DFT results

crystal	case	method	remark	result
hydrogenated amorphous silicon carbonitride (SiCN:H) with 39% H (modelled as Si36N22C28H54)	reaction Si-C + CH3OH → Si-OCH3 + H-C of one molecule with one Si-C bond, at one 1.92 Å bond picked for a low transition state, with the attacked Si bonded to 2 N and 2 C, and the leaving C to 1 H and 3 Si at angles of 93°, 102° and 146° to the bond, at the transition state	r2SCAN+rVV10	the glass is a bond-switching model	imaginary wavenumber with the rest of the glass held still 871 cm-1; distance from the attacked Si to the leaving C 2.23 Å; distance from the attacked Si to the molecule's O 1.89 Å; distance from the molecule's O to the transferred H 1.10 Å; distance from the leaving C to the transferred H 1.48 Å
organosilicate glass (SiCOH) with one methyl group to each Si (modelled as Si22C22O33H66)	reaction Si-O + H2 → Si-H + H-O of one molecule with one Si-O bond, at one 1.63 Å bond picked for a low product, with the attacked Si bonded to 3 O and 1 C, and the leaving O to 2 Si at an angle of 135° to the bond, at the transition state	r2SCAN+rVV10	the glass is a bond-switching model	imaginary wavenumber with the rest of the glass held still 766 cm-1; distance from the attacked Si to the leaving O 1.86 Å; distance from the attacked Si to the molecule's attacking H 1.72 Å; distance from the molecule's attacking H to the transferred H 1.22 Å; distance from the leaving O to the transferred H 1.08 Å
organosilicate glass (SiCOH) with CH3/Si = 2/3 (Si27C18O45H54 model)	reaction Si-O + H2O → Si-OH + H-O of one molecule with one Si-O bond, at one 1.61 Å bond picked for a low transition state, with the attacked Si bonded to 4 O, and the leaving O to 2 Si at an angle of 133° to the bond, at the transition state	r2SCAN+rVV10	the glass is a bond-switching model	imaginary wavenumber with the rest of the glass held still 680 cm-1; distance from the attacked Si to the leaving O 1.79 Å; distance from the attacked Si to the molecule's O 1.80 Å; distance from the molecule's O to the transferred H 1.37 Å; distance from the leaving O to the transferred H 1.10 Å
hydrogenated amorphous silicon, with 10% H (modelled as H12Si108)	reaction Si-H + HF → Si-F + H2 of one molecule with one Si-H bond, at one 1.49 Å bond picked for a low transition state, with the attacked Si bonded to H at 1.49, H at 1.49, Si at 2.30 and Si at 2.30 Å, and the leaving H to Si at 1.49 Å, the 1st of 2 such, at the transition state	r2SCAN+rVV10	a learned potential made the glass; other bonds change too; the highest of 2 saddles	imaginary wavenumber with the rest of the glass held still 157 cm-1; distance from the attacked Si to the leaving H 1.64 Å; distance from the attacked Si to the molecule's F 2.74 Å; distance from the molecule's F to the transferred H 1.27 Å; distance from the leaving H to the transferred H 0.92 Å
amorphous SiO2 (low density)	reaction Si-O + H2O → Si-OH + H-O of one molecule with one Si-O bond, at one 1.61 Å bond picked as typical, with the attacked Si bonded to 4 O, and the leaving O to 2 Si at an angle of 146° to the bond, at the transition state	r2SCAN+rVV10	the glass is a bond-switching model	imaginary wavenumber with the rest of the glass held still 40 cm-1; distance from the attacked Si to the leaving O 1.87 Å; distance from the attacked Si to the molecule's O 1.78 Å; distance from the molecule's O to the transferred H 1.45 Å; distance from the leaving O to the transferred H 1.06 Å
Si-rich a-SiN:H with 13 at.% H (Si52N56H16 model)	reaction Si-N + NH3 → Si-NH2 + H-N of one molecule with one Si-N bond, at one 1.75 Å bond picked for a low transition state, with the attacked Si bonded to 3 N and 1 Si, and the leaving N to 1 H and 2 Si at angles of 109° and 123° to the bond, at the transition state	r2SCAN+rVV10	the glass is a bond-switching model; the attacked bond doesn't fully break	imaginary wavenumber with the rest of the glass held still 1256 cm-1; distance from the attacked Si to the leaving N 2.03 Å; distance from the attacked Si to the molecule's N 1.86 Å; distance from the molecule's N to the transferred H 1.36 Å; distance from the leaving N to the transferred H 1.24 Å
Si28B24N54C8H10 model of amorphous SiBCN with 8 at.% hydrogen	reaction B-N + H2O → B-OH + H-N of one molecule with one B-N bond, at one 1.43 Å bond picked as typical, with the attacked B bonded to 3 N, and the leaving N to 3 B at angles of 111° and 123° to the bond, at the transition state	r2SCAN+rVV10	the glass is a bond-switching model; the attacked bond doesn't fully break	imaginary wavenumber with the rest of the glass held still 1253 cm-1; distance from the attacked B to the leaving N 1.58 Å; distance from the attacked B to the molecule's O 1.60 Å; distance from the molecule's O to the transferred H 1.29 Å; distance from the leaving N to the transferred H 1.28 Å
Si40O40N18C10H14 model of amorphous SiOCN with 11 at.% hydrogen	reaction Si-N + H2 → Si-H + H-N of one molecule with one Si-N bond, at one 1.74 Å bond picked for a low transition state, with the attacked Si bonded to 1 O, 1 N and 2 C, and the leaving N to 1 H and 2 Si at angles of 113° and 121° to the bond, at the transition state	r2SCAN+rVV10	the glass is a bond-switching model; the highest of 2 saddles	imaginary wavenumber with the rest of the glass held still 1261 cm-1; distance from the attacked Si to the leaving N 1.88 Å; distance from the attacked Si to the molecule's attacking H 1.78 Å; distance from the molecule's attacking H to the transferred H 1.13 Å; distance from the leaving N to the transferred H 1.23 Å